Computed values

TPSS predicts that ZnB4Ge [Pmmm] (on the lattice of ZnB4Sn) has a density of states within about 0.2 eV of the Fermi level of 0.241 states/eV per atom.
GGA-PBE gives the La-Ag compound LaAg [Pm-3m, cubic] a density of states within about 0.2 eV of the Fermi level of 1.078 states/eV per atom and a mean Fermi velocity of 4.596 10⁵ m/s.
GGA-PBEsol predicts that Be [P6_3/mmc, hexagonal] has a density of states within about 0.2 eV of the Fermi level of 0.068 states/eV per atom.
GGA-PBEsol gives Cs2AgCoF6 (cesium silver cobalt fluoride) [Fm-3m, cubic] (remark: doubtful: the average over energy may be far from the value at the Fermi level itself, and can even change the other way) a density of states within about 0.2 eV of the Fermi level of 0.960 states/eV per atom.
LAK gives Mg4VN4 (magnesium vanadium nitride) [P-43m, cubic] a density of states within about 0.2 eV of the Fermi level of 0.316 states/eV per atom, a spin polarisation near the Fermi level of 100 % and a largest spin moment on one atom of 1.126 μB.
GGA-PBE gives VMnN (vanadium manganese nitride) [I4_1md, tetragonal] (uniaxial ε_[100] = +4.5%, ε⊥ = 0) (remark: doubtful) a density of states within about 0.2 eV of the Fermi level of 0.554 states/eV per atom, a spin polarisation near the Fermi level of -37.02 %, a largest spin moment on one atom of 1.976 μB, an energy relative to the unstrained cell of 20.66 meV/atom and a uniaxial stress, positive in tension of 13.31 GPa.
optB86b-vdW gives the Ru-Cu-Al compound Ru2CuAl6 [C2/m, monoclinic] (external pressure of 2.5 GPa) a density of states within about 0.2 eV of the Fermi level of 0.214 states/eV per atom.
DFT-LDA gives MnNi2P (manganese nickel phosphide) [Fm-3m, cubic] a density of states within about 0.2 eV of the Fermi level of 0.566 states/eV per atom, a mean Fermi velocity of 3.991 10⁵ m/s, a spin polarisation near the Fermi level of 5.34 % and a largest spin moment on one atom of 3.512 μB.
PW91 predicts that Al2B2N3Sb [P3m1, trigonal] (external pressure of 20 GPa) has a density of states within about 0.2 eV of the Fermi level of 0.146 states/eV per atom.
GGA-PBEsol gives Ca2TiVO6 (calcium titanium vanadium oxide) [P4/mmm, tetragonal] (constrained to the Sr2TiVO6 lattice) a density of states within about 0.2 eV of the Fermi level of 0.262 states/eV per atom, a spin polarisation near the Fermi level of 39.41 % and a largest spin moment on one atom of 0.428 μB.
GGA-PBEsol gives PbHfCSn [R3m, rhombohedral] (external pressure of 1 GPa) a density of states within about 0.2 eV of the Fermi level of 0.605 states/eV per atom and a mean Fermi velocity of 5.294 10⁵ m/s.
r2SCAN meta-GGA gives the Pd-Ni compound PdNi [P-3m1, trigonal] a density of states within about 0.2 eV of the Fermi level of 1.472 states/eV per atom, a mean Fermi velocity of 2.498 10⁵ m/s, a spin polarisation near the Fermi level of -74.23 % and a largest spin moment on one atom of 0.874 μB.